Calculated properties

DFT-PBEsol gives the Co-Pb compound Co2Pb5 [R-3m] (remark: without LO-TO splitting) a top zone-centre optical mode of 168 cm⁻¹.
SevenNet-l3i5 (machine-learned potential) gives the Cu-Co-Ni compound CuCo4Ni3 [C2/m] (remark: without LO-TO splitting) a top zone-centre optical mode of 343 cm⁻¹.
MACE-MPA-0 (machine-learned potential) gives Co3Ga2B2 [Cmmm] (remark: without LO-TO splitting) a top zone-centre optical mode of 788 cm⁻¹.
PET-OMat-S (machine-learned potential) gives the Nb-Cr compound Nb11Cr [Cmmm] (remark: without LO-TO splitting) a top zone-centre optical mode of 230 cm⁻¹.
MACE-MPA-0 (machine-learned potential) predicts that the Ni-Cu compound NiCu6 [Fmmm] (remark: without LO-TO splitting) has a top zone-centre optical mode of 256 cm⁻¹.
BEEF-vdW predicts that the Mo-Fe compound Mo3Fe [Pm-3n] (remark: without LO-TO splitting) has a top zone-centre optical mode of 286 cm⁻¹.
MACE-MPA-0+D3(BJ) (machine-learned potential) gives Pb4SSe2Te [P-4m2] (remark: doubtful: it relaxed to a cell whose proportions differ from the given one's by over 8%; without LO-TO splitting) a top zone-centre optical mode of 219 cm⁻¹.
DFT-PBEsol gives the Y-Pt-Ni-Ga compound YPt2NiGa4 [R-3m] (remark: without LO-TO splitting) a top zone-centre optical mode of 222 cm⁻¹.
SevenNet-0 (machine-learned potential) gives ordered In0.625Ga0.375Sb [C2/m] (remark: without LO-TO splitting) a top zone-centre optical mode of 111 cm⁻¹.
MACE-MPA-0 (machine-learned potential) predicts that the Co-Pd-Ni compound CoPd3Ni [Cm] (remark: without LO-TO splitting) has a top zone-centre optical mode of 205 cm⁻¹.
PET-OMAD-S (machine-learned potential) gives In7P6Sb [Cm] (remark: without LO-TO splitting) a top zone-centre optical mode of 330 cm⁻¹.
GFN1-xTB (tight binding) gives InAl2P2As [P3m1] (remark: without LO-TO splitting) a top zone-centre optical mode of 396 cm⁻¹.
DFT (LDA) gives Ti2PSn [P6_3/mmc] (remark: without LO-TO splitting) a top zone-centre optical mode of 442 cm⁻¹.
PET-OMat-S (machine-learned potential) gives Ga6AlN2P5 [Cm] (remark: without LO-TO splitting) a top zone-centre optical mode of 634 cm⁻¹.
DFT-HSE06 predicts that hafnium titanium cobalt antimonide (Hf3Ti3CoSb2) [P-62m] (remark: without LO-TO splitting) has a top zone-centre optical mode of 243 cm⁻¹.
EAM (force field) predicts that the Ti-Au compound TiAu3 [Pm-3m] (remark: without LO-TO splitting) has a top zone-centre optical mode of 189 cm⁻¹.